[r²SCAN] InGaZnO₄ in the amorphous phase, O atom (bonded to 1 In, 1 Ga and 2 Zn; 2.80 Å from the defect) at interstitial H (charge -1; as a hydroxyl; nearest metals Ga at 2.3 Å, Ga at 2.4 Å, Ga at 2.7 Å, Zn at 2.7 Å and Zn at 2.7 Å) (remark: such values missed their lab check; a learned potential made the glass; the structure isn't a minimum in HSE06; it may ionize in a larger cell; metals trap two of the electrons, and in HSE06 such forms are almost never as stable as charge +1; includes a lasting rearrangement of the glass): quadrupole coupling C_Q of ¹⁷O = -2.38 MHz, field-gradient asymmetry η = 0.84